Calculated properties

Lu4Rh7Ge6 (Im-3m)
functional: r²SCAN
elastic constant C<sub>11</sub>: 261 GPa
elastic constant C<sub>12</sub>: 104 GPa
elastic constant C<sub>44</sub>: 98.8 GPa

Cu2 Pd4 Zr3 (C2/m, #12)
functional: r²SCAN
elastic constant C<sub>44</sub>: 69.9 GPa
elastic constant C<sub>55</sub>: 52.2 GPa
elastic constant C<sub>66</sub>: 78.2 GPa
elastic constant C<sub>15</sub>: 11.2 GPa
elastic constant C<sub>25</sub>: -6.5 GPa
elastic constant C<sub>35</sub>: 3.7 GPa